DFT results

According to AM05, ordered W0.75Mo1.25Ta (Imm2) (remark: doubtful: it includes the strain energy of another functional's geometry) has a ΔH_mix relative to WMo3 (Fm-3m) and WTa3 (Fm-3m) of -98.50 meV atom⁻¹.